DFT results

At the scalar-relativistic r2SCAN level, the Lu + Hg system (two neutral atoms in free space) (for the lowest-energy unrestricted determinant found) shows an expectation value of S² (2.8 Å apart) of 0.90.